[r²SCAN] KRbIn2As2O in Cm, +1.5% shear, axes [010] and [100]: lowest zone-center optical phonon frequency (negative if imaginary) = 66.24 cm⁻¹
[r²SCAN] MoRh2Al in P4/mmm (remark: without LO-TO splitting): maximum zone-center phonon frequency (no LO-TO splitting) = 351 cm⁻¹